Simulation summary

Formula; Symmetry; Method; Remark; E_mix (ref. BN and InN, both F-43m) [meV/atom]
InBN2; P-4m2; GGA-PBEsol; doubtful: the cell and its end members may not have kept one structure; 592.0